Calculated properties

a-Al2O3 slab with 7.2 surface OH per nm², inhibitor layer of CF3COOH (bound by CF3COOH + OH* → C2O2F3* + H2O), 1.11 nm² surface unit cell by optB88-vdW//r2SCAN+rVV10 (remark: r2SCAN+rVV10 missed its lab check on layers' densities and losses; one patch of a glass that a learned potential made; the slab has a lower form) → saturation coverage (until sites run out or further molecules gain over 0.9 eV less than the first) 3.6 molecules per nm²
HfO2:Si (Pca2₁, Si on 6.25% of cation sites), (111) film with εxx = εyy = -1% in the film plane, one Hf30Si2O64 SQS supercell, homogeneous reversal via space group Pbcm, O atoms traversing the cation planes by GGA-PBEsol (remark: not checked against measurements) → switching barrier 176.1 meV per formula unit, energy of the reversed state relative to the start, with the dopants left in place -6.8 meV per formula unit, spontaneous polarization (half the charge switched along c) 81.1 μC/cm²
gas-phase ion-pair formation e⁻ + Co(C2Me2)(CO)(NO) → Co(C2Me2)(CO)⁺ + NO⁻ + e⁻, C2Me2: 2-butyne by PBE0-D3(BJ)//ωB97X-D3(BJ) (remark: not checked against measurements) → thermochemical threshold energy at 0 K 8.02 eV
C2H4* + O* → CH2CH* + OH* step on the (10-11) surface of Ru by RPBE//rev-vdW-DF2 (remark: not checked against measurements) → reaction energy (each species adsorbed separately) 0.36 eV
interstitial nitrogen at the Σ3 (112)[1-10] symmetric tilt grain boundary in RuAl with the CsCl structure, with 1.15 solute atoms per square nanometre by RPBE (remark: not checked against measurements) → segregation energy from the same sort of site in bulk RuAl (negative if bound) (most stable site) -0.96 eV
Pca2_1 ZrO2:Mo with 12.5% Mo and 6.25% charge-compensating vacancies, both on the cation sublattice, stress-free, single Zr26Mo4O64 special quasirandom structure, collective polarization reversal through the Pbcm intermediate with oxygen crossing the cation planes by GGA-PBEsol (remark: the same calculation in r2SCAN+rVV10 missed its lab check; real films switch at far lower fields) → intrinsic coercive field from the path's steepest slope (forward) 25.0 MV/cm, intrinsic coercive field from the path's steepest slope (backward) 20.0 MV/cm
the aqueous cleavage of the Ge-N bond of Ge(OH)3-NHGe(OH)3 (a cluster model of the oxidised surface of a nitride of Ge) by water, 3 further explicit waters, in pure water, associative path by ωB97M-V/C-PCM//B3LYP-D4 (remark: this method missed its lab check) → Gibbs energy barrier at 25 °C (largest rise from the reactants or any minimum reached first) 69.2 kJ/mol, log10 of the Eyring rate per bond in s⁻¹ (25 °C, in pure water) 0.7
amorphous InGaZnO4 cooled from the melt at 3 K/ps, O atom (of a hydroxyl; neighbours Ga at 2.04 Å (which has 5 O), Zn at 2.16 Å (5 O), In at 2.18 Å (6 O); H at 1.001 Å; 1.0 Å from the defect) at interstitial H (charge +1; as a hydroxyl; nearest metals Zn at 2.3 Å, Ga at 2.4 Å, Zn at 2.4 Å, In at 2.6 Å and Zn at 2.7 Å) by HSE06 on r2SCAN geometries (remark: such values missed their lab check; a learned potential made the glass) → quadrupole coupling C_Q of ¹⁷O -4.53 MHz, field-gradient asymmetry η 0.87